| formula | case | method | remark | migration barrier into a neighboring Ti vacancy [eV] |
|---|---|---|---|---|
| Ti-site P in amorphous Ti42C17N41 | averaged over sites | RPBE on r2SCAN geometries | not checked against measurements; a learned potential made the glass; sites were chosen for an easy hop of the host's atom | 1.47 |
| Ge on Ti's site in amorphous TiN | mean over sites | PBEsol on r2SCAN geometries | not checked against measurements; a learned potential made the glass; some hops don't start from their lowest state; sites were chosen for an easy hop of the host's atom | 0.84 |